{"compound": "glassy 69ZrO2·26SiO2·5HfO2", "method": "r2SCAN+rVV10", "remark": "a learned potential made the glass", "phonon heat capacity Cv(100 K) in the harmonic approximation [J/g·K]": 0.183, "phonon heat capacity Cv(150 K) in the harmonic approximation [J/g·K]": 0.287, "phonon heat capacity Cv(200 K) in the harmonic approximation [J/g·K]": 0.370, "phonon heat capacity Cv(250 K) in the harmonic approximation [J/g·K]": 0.433, "phonon heat capacity Cv(300 K) in the harmonic approximation [J/g·K]": 0.480, "phonon heat capacity Cv(400 K) in the harmonic approximation [J/g·K]": 0.544}
{"compound": "glassy 45.2SnO2·25.8SiO2·21.5ZrO2·7.5In2O3", "method": "r2SCAN+rVV10", "remark": "a learned potential made the glass", "phonon heat capacity Cv(500 K) in the harmonic approximation [J/g·K]": 0.520, "phonon heat capacity Cv(600 K) in the harmonic approximation [J/g·K]": 0.541}
{"compound": "glassy 53.8B2O3·46.2CaO", "method": "r2SCAN+rVV10", "remark": "a learned potential made the glass", "phonon heat capacity Cv(500 K) in the harmonic approximation [J/g·K]": 1.08, "phonon heat capacity Cv(600 K) in the harmonic approximation [J/g·K]": 1.15}
{"compound": "glassy 76SnO2·24ZnO", "method": "r2SCAN+rVV10", "remark": "a learned potential made the glass", "phonon heat capacity Cv(500 K) in the harmonic approximation [J/g·K]": 0.460, "phonon heat capacity Cv(600 K) in the harmonic approximation [J/g·K]": 0.475}
{"compound": "glassy Zr0.7Y0.21Hf0.09O1.676N0.146", "method": "r2SCAN+rVV10", "remark": "a learned potential made the glass", "phonon heat capacity Cv(500 K) in the harmonic approximation [J/g·K]": 0.497, "phonon heat capacity Cv(600 K) in the harmonic approximation [J/g·K]": 0.512}
{"compound": "glassy 57ZrO2·26SiO2·17HfO2", "method": "r2SCAN+rVV10", "remark": "a learned potential made the glass", "phonon heat capacity Cv(500 K) in the harmonic approximation [J/g·K]": 0.532, "phonon heat capacity Cv(600 K) in the harmonic approximation [J/g·K]": 0.554}
{"compound": "glassy 52.7B2O3·47.3CaO", "method": "r2SCAN+rVV10", "remark": "a learned potential made the glass", "phonon heat capacity Cv(100 K) in the harmonic approximation [J/g·K]": 0.324, "phonon heat capacity Cv(150 K) in the harmonic approximation [J/g·K]": 0.482, "phonon heat capacity Cv(200 K) in the harmonic approximation [J/g·K]": 0.612, "phonon heat capacity Cv(250 K) in the harmonic approximation [J/g·K]": 0.723, "phonon heat capacity Cv(300 K) in the harmonic approximation [J/g·K]": 0.817, "phonon heat capacity Cv(400 K) in the harmonic approximation [J/g·K]": 0.965}
{"compound": "amorphous Hf76Ge24 oxide", "method": "r2SCAN+rVV10", "remark": "a learned potential made the glass", "phonon heat capacity Cv(100 K) in the harmonic approximation [J/g·K]": 0.129, "phonon heat capacity Cv(150 K) in the harmonic approximation [J/g·K]": 0.190, "phonon heat capacity Cv(200 K) in the harmonic approximation [J/g·K]": 0.238, "phonon heat capacity Cv(250 K) in the harmonic approximation [J/g·K]": 0.274, "phonon heat capacity Cv(300 K) in the harmonic approximation [J/g·K]": 0.301, "phonon heat capacity Cv(400 K) in the harmonic approximation [J/g·K]": 0.337}
{"compound": "glassy 26.7Nb2O5·26La2O3·47.3ZrO2", "method": "r2SCAN+rVV10", "remark": "a learned potential made the glass", "phonon heat capacity Cv(500 K) in the harmonic approximation [J/g·K]": 0.482, "phonon heat capacity Cv(600 K) in the harmonic approximation [J/g·K]": 0.497}
{"compound": "amorphous In56Zn20Mg19Ga5 oxide", "method": "r2SCAN+rVV10", "remark": "a learned potential made the glass", "phonon heat capacity Cv(500 K) in the harmonic approximation [J/g·K]": 0.492, "phonon heat capacity Cv(600 K) in the harmonic approximation [J/g·K]": 0.506}
{"compound": "glassy 28B2O3·48.5SiO2·23.5Y2O3", "method": "r2SCAN+rVV10", "remark": "a learned potential made the glass", "phonon heat capacity Cv(500 K) in the harmonic approximation [J/g·K]": 0.783, "phonon heat capacity Cv(600 K) in the harmonic approximation [J/g·K]": 0.831}
{"compound": "glassy Ge31As11Sb16Se42", "method": "r2SCAN+rVV10", "remark": "a learned potential made the glass", "phonon heat capacity Cv(100 K) in the harmonic approximation [J/g·K]": 0.212, "phonon heat capacity Cv(150 K) in the harmonic approximation [J/g·K]": 0.251, "phonon heat capacity Cv(200 K) in the harmonic approximation [J/g·K]": 0.270, "phonon heat capacity Cv(250 K) in the harmonic approximation [J/g·K]": 0.280, "phonon heat capacity Cv(300 K) in the harmonic approximation [J/g·K]": 0.285, "phonon heat capacity Cv(400 K) in the harmonic approximation [J/g·K]": 0.291}